{"formula": "wurtzite aluminum antimonide", "case": "+0.75% biaxial strain parallel to (0001)", "xc": "PBEsol", "unit-cell edge length a [angstrom]": 4.382, "lattice constant c [angstrom]": 7.132, "calculated density [g/cm^3]": 4.165, "⟨d_NN⟩ [angstrom]": 2.680, "shortest bond length from Al to its first coordination sphere [angstrom]": 2.680, "longest center-to-vertex distance in the Al coordination polyhedron [angstrom]": 2.681, "lab value": "unstrained AlSb (cubic, F-43m): density = 4.26 g/cm³ (298 K)"}